Simulation summary

We ran LDA on tetragonal RhAg [No. 123] (remark: doubtful: the cell and its end members may not have kept one structure) and found that its energy of mixing from Rh and Ag in the Fm-3m structure is 353.7 meV/atom.